[LDA] NaLiSnF6 (P312): electron effective mass = 0.74 m_0
[PBEsol] rhombohedral Sc3InAlN5 (#160), biaxial ε_∥ = -1.5%, (10-10) plane: m_h* (harmonic average over directions) = 0.636 m_0, energy difference ΔE with respect to the unstrained lattice = 7.347 meV per atom, average in-plane stress (σ_xx + σ_yy)/2 (tensile > 0) = -7.165 GPa